crystal  symmetry  method  result
K2Cu2TiSe4  P42/mcm  r²SCAN  density 4.28 g/cm³; energy above competing phases -60 meV/atom; cohesive energy 3.81 eV/atom
AgMnF3  I4/mcm  HSE  calculated band gap 2.44 eV
ZrMn4P2  P42/mnm  PBEsol+DMFT at 600 K with a fixed double counting, paramagnetic  paramagnet's gap by DMFT 0.0 eV; mass enhancement by DMFT 2.2; electronic heat capacity coefficient γ by DMFT, per formula unit 41.2 mJ/(mol K²); largest instantaneous local moment along one axis by DMFT 2.26 μB; paramagnet's largest lasting local moment along one axis by DMFT 1.0 μB
NaO2  P21/c  GGA-PBE  net moment 0.33 μB/atom
BaSr2As2  Pnma  r²SCAN  density 4.47 g/cm³; energy above competing phases 50 meV/atom; cohesive energy 3.58 eV/atom
Cu3InI6  P-31m  HSE  calculated band gap 0.08 eV
NbFe6Ge6  P6/mmm  GGA-PBE  density 8.10 g/cm³; energy above competing phases 3 meV/atom; cohesive energy 4.71 eV/atom; states at Fermi level 0.67 per eV per atom
ordered CsHg0.5Zn0.5Cl3  Fm-3m  r²SCAN+rVV10  density 4.60 g/cm³; energy above competing phases 26 meV/atom; cohesive energy 2.85 eV/atom
Rb2KGaF6  R3  r²SCAN  net moment 0.00 μB/atom
Co2As2O5  C2  a learned potential, which relaxed it where DFT didn't  volume, as a learned potential alone relaxes it 15.57 Å³ per atom; formation energy, as a learned potential alone relaxes it -1.298 eV per atom; energy above rivals, as a learned potential alone relaxes it 78 meV per atom
Cs2RbBr3  P4/mmm  r²SCAN+rVV10  calculated band gap 5.14 eV
BeFe(BF4)F3  P1  r²SCAN+U  volume 13.8 Å³/atom